Simulation summary

Ti₆AlBi₂ (space group P6̄2m)
functional: r2SCAN
per-atom electron population of the occupied Ti(3d) states: 3.0
occupied Ti 3d band center relative to the Fermi level: -1.32 eV
per-atom electron population of the occupied Al(3p) states: 2.6
occupied Al 3p band center relative to the Fermi level: -2.21 eV
per-atom electron population of the occupied Bi(6s) states: 1.6
occupied Bi 6s band center relative to the Fermi level: -11.91 eV

SrGaMoO₅ (space group C2/c)
functional: r2SCAN+U
per-atom electron population of the occupied Ga(4s) states: 0.5
occupied Ga 4s band center relative to the valence band maximum: -7.16 eV
per-atom electron population of the occupied Ga(4p) states: 0.8
occupied Ga 4p band center relative to the valence band maximum: -4.92 eV
per-atom electron population of the occupied Mo(4d) states: 3.5
occupied Mo 4d band center relative to the valence band maximum: -4.87 eV

KHgCdCl5 (space group C2/c)
functional: r2SCAN+rVV10
per-atom electron population of the occupied Cl(3p) states: 5.7
occupied Cl 3p band center relative to the valence band maximum: -1.40 eV

PdCu₆Ge₂ (space group Immm)
functional: r2SCAN
per-atom electron population of the occupied Pd(4d) states: 9.4
occupied Pd 4d band center relative to the Fermi level: -3.14 eV
per-atom electron population of the occupied Cu(3d) states: 9.7
occupied Cu 3d band center relative to the Fermi level: -3.27 eV
per-atom electron population of the occupied Ge(4s) states: 1.6
occupied Ge 4s band center relative to the Fermi level: -9.05 eV